Simulation summary

rMS-RPBEl predicts that C7H8S in #4 (at 6 gigapascals) (remark: doubtful) has a conduction-band effective mass of 1.73 m_e.

r2SCAN meta-GGA predicts that PbMgSn2SeS3 in #8 (lattice fixed to that of PbCdSn2SeS3) has a conduction-band effective mass of 0.31 m_e.

DFT (PBEsol) predicts that K2NiF4-type Ca2GeO4 in #139 (under biaxial strain of +1.5% in the (001) plane, other dimensions fixed) has a conduction-band effective mass of 0.42 m_e.

r2SCAN meta-GGA gives Zn2SnGeP4 in #5 (C2 site ordering) (remark: doubtful) a conduction-band effective mass of 0.27 m_e.

mTASK gives beta-KrF2 in P42/mnm (at 1 GPa) (remark: doubtful) a conduction-band effective mass of 1.78 m_e.

r²SCAN+rVV10 predicts that InGaAl4Se6 (indium gallium aluminum selenide) in #8 (remark: doubtful) has a conduction-band effective mass of 0.34 m_e.

r²SCAN+D3(BJ) gives C4Cl6 in #12 a conduction-band effective mass of 1.73 m_e.

HSE06 hybrid DFT predicts that Y3GaO6 (yttrium gallium oxide) in #36 has a conduction-band effective mass of 0.46 m_e.

r2SCAN meta-GGA gives CuAl3As2Se2 in #115 (remark: doubtful) a conduction-band effective mass of 0.44 m_e.

DFT (PBEsol) predicts that Sc2TiO5 (scandium titanium oxide) in #63 ((001) in-plane biaxial strain of +2.4%) (remark: doubtful: two programs disagree under PBEsol) has a conduction-band effective mass of 3.80 m_e.

HSE06 hybrid DFT gives ScHf2NbO8 (scandium hafnium niobium oxide) in #119 a conduction-band effective mass of 1.10 m_e.

r²SCAN+D3(BJ) predicts that C16H11ClO in P1 (+1% biaxial strain in the (001) plane) (remark: doubtful) has a conduction-band effective mass of 5.68 m_e.

DFT-LDA predicts that C6H2B2Cl2Se4 in P-1 (-3% biaxial strain in the (001) plane) (remark: doubtful) has a conduction-band effective mass of 1.32 m_e.

HSE03 gives CBrN in #44 a conduction-band effective mass of 0.74 m_e.

HSE06 hybrid DFT gives In8As7Sb in P-4m2 a conduction-band effective mass of 0.02 m_e.

DFT-LDA predicts that Cu3NbSe4 in I-42m (remark: doubtful: the gap is so narrow that the bands may be inverted) has a conduction-band effective mass of 0.43 m_e.

r²SCAN+D3(BJ) gives 1T-HfS2 in #164 (uniaxial strain ε = -2% along [0001]) a conduction-band effective mass of 0.63 m_e.

r2SCAN meta-GGA gives Be2CuGaTe4 (beryllium copper gallium telluride) in #121 a conduction-band effective mass of 0.34 m_e.

SOGGA gives C8H6O4S2W in P-1 (at 1 GPa) a conduction-band effective mass of 2.94 m_e.

MVS gives HfZrSeO5 in #6 (uniaxial strain ε = -0.5% along [010]) (remark: doubtful: the differences between the cells may be largely numerical noise or rounding) a conduction-band effective mass of 0.59 m_e.

r2SCAN meta-GGA gives 2H-BaNiO3 in P63/mmc a conduction-band effective mass of 1.48 m_e.

LAK predicts that YNaGe2S4 in #10 has a conduction-band effective mass of 0.65 m_e.

DFT (PBEsol) predicts that Sr2LaNbO6 (strontium lanthanum niobium oxide) in #12 (remark: doubtful) has a conduction-band effective mass of 0.87 m_e.

mTASK predicts that Mg3MnO4 (magnesium manganese oxide) in #65 has a conduction-band effective mass of 0.38 m_e.